DFT results

DFT (r2SCAN) run on Sr2BiSbO6 (#201) finished: average Bader volume of Sr = 17.4 Å³, average Bader volume of Bi = 16.5 Å³, average Bader volume of Sb = 8.9 Å³, average Bader volume of O = 14.8 Å³
DFT (r2SCAN) run on Y-Al-Sn compound Y2Al2Sn (#127) finished: average Bader volume of Y = 17.8 Å³, average Bader volume of Al = 23.8 Å³, average Bader volume of Sn = 35.3 Å³